DFT results

Fm-3m Ag(110) on Pnma YScO3(001) was studied in r²SCAN+rVV10 with HSE06 band edges (remark: this method failed a lab check: a barrier's change between two metals on one substrate), where its E_c − E_F at the interface equals 3.74 eV and its E_F − E_v at the interface equals 2.56 eV.
Hf3B4C [R-3m] was studied in r²SCAN+rVV10, where its magnetic moment per atom equals 0.00 Bohr magnetons per atom.
Within r²SCAN+rVV10, Sr9In3O2 [P-3m1] is found to have a r2SCAN+rVV10 work of adhesion W_ad with Mg(0001) of 1.30 J/m², an interface energy with Mg(0001) (r2SCAN+rVV10) of 0.11 J/m² and a wetting ratio with the magnesium (0001) surface calculated using r2SCAN with the rVV10 van der Waals correction of 0.92.
the calcium telluride (100) [Fm-3m]/zirconia(111) [Fm-3m] interface was studied in r²SCAN+rVV10, where its separation work equals 0.626 J/m², its shortest interatomic distance across the interface equals 2.29 Å and its interface dipole potential equals 0.116 eV.